First-principles data

A pair made of the Mg vacancy and a H interstitial in rock-salt magnesia (charge +1, spin 1, about Cs symmetry, nucleus: O with 6 Mg at 2.05 to 2.14 Å, 5.9 Å from the atom with the most spin) was studied in r²SCAN on HSE06 geometries (remark: HSE06, which gave the structure, may spread the hole too far), where its quadrupole coupling eQVzz/h of ¹⁷O equals -0.62 MHz and its net spin on the atom (in its Voronoi cell) equals 0.036 electrons.
An O atom (bonded to 3 In and 1 Ga; 3.04 Å from the defect) at interstitial H (charge -1; as H on metal; nearest metals In at 1.8 Å, In at 2.0 Å, Ga at 2.4 Å, In at 2.9 Å and In at 3.5 Å) in amorphous In-Ga oxide (In:Ga = 3:1) was studied in r2SCAN (remark: not checked against measurements; a learned potential made the glass; usually not the lowest form at this charge; includes a lasting rearrangement of the glass; without the cell's charged background, about 0.2 eV higher per unit of positive charge; with the core hole its sign may differ), where its initial-state O 1s binding-energy shift (relative to its element's mean in the defect-free film) equals 0.07 eV and its initial-state O 1s binding-energy shift (relative to the same atom without the defect) equals -0.02 eV.
A F interstitial in CaF2-type nickel disilicide (at the energy minimum of the migration path) was studied in r2SCAN (remark: not checked against measurements), where its isotropic principal value of the elastic dipole (positive if it expands the crystal) equals 5.5 eV.
Within r²SCAN+rVV10, MgO in the rock-salt structure with Be occupying 2 of the 16 Mg sites in the cell (single SQS, (001) film coherently strained to VN, space group P1) (remark: not checked against measurements) is found to have a mean bond length of Be of 1.638 Å, a shortest bond of Be of 1.600 Å, an effective coordination number of Be of 3, a largest displacement of Be from its ideal site of 0.72 Å, a mean bond length of Mg of 2.067 Å and a shortest bond of Mg of 1.970 Å.
Within r²SCAN+rVV10, aluminum (111) surface, bare before adsorption, with 29.0 × 10¹⁴ O atoms/cm² adsorbed (periodic surface cell, 0.83 nm² in area) (remark: a rebuilt layer, which a real surface needn't reach) is found to have a mean Bader charge after the modification (surface Al bonded to 1 O of the added atoms) of 0.46 e, a mean length of the intact back bonds to Al before the modification (surface Al bonded to 1 O of the added atoms) of 2.823 Å and a mean length of the intact back bonds to Al after the modification (surface Al bonded to 1 O of the added atoms) of 2.835 Å.
Within PBE0-D3(BJ)//ωB97X-D3(BJ), the gas-phase dissociative electron attachment e⁻ + TaFCl → TaCl⁻ + F (remark: not checked against measurements; includes a large, rough spin-orbit shift; a ground state's spin is unsure) is found to have a thermochemical threshold energy at 0 K of 5.49 eV.
PCl3 precursor or reactant on a fluorinated monoclinic HfO2(-111) surface with 18.3 fluorine atoms per nm² (molecularly adsorbed at 0.76 per nm²) was studied in r²SCAN+rVV10 (remark: not checked against measurements; the surface is metastable, as it has a lower form), where its adsorption energy (negative if bound) equals -0.56 eV.
a regular Ga-O bond near the interface of amorphous Al2O3 on amorphous In3GaZn2O8 (0.4 Å into the amorphous Al2O3 from interface 1, total charge 0, reaction: Ga-O + H2O → Ga-OH + H-O) was studied in r²SCAN+rVV10 (remark: one path at one site in one model; may include a change elsewhere in the stack; the products have a lower arrangement; not checked against measurements), where its energy of the final state relative to the neutral site alone and H2O in the gas equals 0.38 eV.